Calculated properties

* slab model of the orthorhombic Pca21 ZrO2 (010) surface (free-standing, 6 cation layers), strontium substituted for zirconium in the second cation layer, 1 Sr and 1 oxygen vacancy per 54 Å² (2×1) cell, bare surfaces, polar axis along c: PBEsol on r2SCAN+rVV10 geometries (remark: the same calculation in r2SCAN+rVV10 missed its lab check; includes a rearrangement of a face with the dopants in the middle) Sr segregation energy relative to the central layer of the film, negative for favorable segregation 0.285 eV per Sr